First-principles data

DFT (PBEsol) predicts that Fe5PbAl4 (P4/mmm) has a ρ_calc of 7.595 g/cc, a mean NN distance of 2.523 Å, a lattice parameter a of 2.905 Å, a c-axis lattice parameter of 15.40 Å and an average Pb-site bond length (8 nearest neighbors) of 2.911 Å.
LAK gives Mn2NiIn3 (P4/mmm, no. 123) (remark: doubtful: it includes the strain energy of another functional's geometry) a formation energy from the elements of 0.04 eV per atom.
rVV10 gives RhCo3 (P-6m2, no. 187) a net spin moment of 1.42 μ_B/atom.
DFT (r2SCAN) gives Pt4S (P-421c, no. 114) (pressure: 5 GPa) a lattice parameter a of 5.164 Å, a c-axis lattice parameter of 5.611 Å, a ρ_calc of 18.03 g/cc, a mean NN distance of 2.332 Å, a shortest bond length from S to its first coordination sphere of 2.332 Å and a distance from sulfur to the furthest atom in its first coordination sphere of 2.563 Å.